diamond cubic Si, gold-carbon pair (Au(Si)–C(Si)), charge -1, C3v symmetry, atom: the defect's C, with 3 Si and 1 Au as neighbours / r²SCAN / maximum eigenvalue of the atom's 3×3 on-site Hessian block (all other atoms frozen) 17.2 eV/Å² / on-site force constant along the intermediate principal axis (all other atoms fixed) 17.1 eV/Å² / smallest eigenvalue of the on-site force-constant matrix with all other atoms held fixed 9.17 eV/Å²
α-quartz O2Si (P3221), native oxygen interstitial (O(i)), charge 0, C1 symmetry, atom: the defect's O, with 1 O and 1 Si as neighbours / r²SCAN / maximum eigenvalue of the atom's 3×3 on-site Hessian block (all other atoms frozen) 34.6 eV/Å² / on-site force constant along the intermediate principal axis (all other atoms fixed) 23.6 eV/Å² / smallest eigenvalue of the on-site force-constant matrix with all other atoms held fixed 4.18 eV/Å²
monoclinic HfO2 (P21/c), silicon-oxygen pair (Si(Hf)–O(i)), charge +1, at a 3-fold site of O, C1 symmetry, atom: the defect's Si, with 6 O as neighbours / r²SCAN / maximum eigenvalue of the atom's 3×3 on-site Hessian block (all other atoms frozen) 34.8 eV/Å² / on-site force constant along the intermediate principal axis (all other atoms fixed) 20.6 eV/Å² / smallest eigenvalue of the on-site force-constant matrix with all other atoms held fixed 18.4 eV/Å²
4H-CSi, fluorine-vacancy pair (F(C)–V(C)), 4H polytype, charge +1, Cs symmetry, atom: the defect's F, with 1 Si as neighbours / r²SCAN / maximum eigenvalue of the atom's 3×3 on-site Hessian block (all other atoms frozen) 24.7 eV/Å² / on-site force constant along the intermediate principal axis (all other atoms fixed) 4.78 eV/Å² / smallest eigenvalue of the on-site force-constant matrix with all other atoms held fixed 1.78 eV/Å²